Calculations on Li2Cu3AlO6 (C2/m) with r²SCAN yield a volumetric mass density of 5.00 g/cc and a cohesive energy of 4.56 eV per atom.
Calculations on Mn2Hf3Ta2O13 (P1) with GGA-PBE yield a volume per atom of 11.3 Å^3/atom.
Calculations on SmPd2As2 (I4/mmm) with r²SCAN yield an enthalpy of formation of -0.91 eV per atom.
Calculations on PSeS (Fdd2) with r²SCAN yield a net magnetic moment μ of 0.00 Bohr magnetons per atom.